Simulation summary

compound & symmetry & system & theory & remark & result \\
\hline
NiPd2PtGe2 & No. 115 & - & GAM & - & ΔHf -0.5 eV per atom \\
Zn3Hg2S2Te3 & No. 44 & uniaxial strain ε = -1% along [100] & r2SCAN & without LO-TO splitting & highest-frequency Γ mode without LO–TO splitting 273 1/cm \\
Ga3InTe3S & No. 156 & (0001) in-plane biaxial strain of +2%, no out-of-plane cell relaxation & r²SCAN+D3(BJ) & - & calculated electronic band gap 0.7 eV \\
CuPdSc2 & No. 123 & - & PBEsol & - & average DOS within approximately ±0.2 eV of the Fermi level 0.705 states/eV per atom; mean magnitude of the group velocity on the Fermi surface 4.902 10⁵ m/s \\
FeAlSc6O2 & No. 225 & - & PBEsol & doubtful: the cell and its end members may not have kept one structure & alloy formation enthalpy from the Pm-3m parent compounds Sc3AlO and Sc3FeO 4.897 meV/atom \\
Ag2SrSiS4 & No. 23 & - & AM05 & doubtful: it includes the strain energy of another functional's geometry & ΔHf -0.8 eV per atom \\
Y3ScPt4 & P4/mmm & - & PET-OMat-S (machine-learned potential) & - & ΔHf -1.2 eV per atom \\
CuInS2 & No. 156 & fixed YCuS2 cell & SevenNet-0+D3(BJ) (machine-learned potential) & - & lowest zone-center optical phonon frequency (negative if imaginary) 51.13 1/cm \\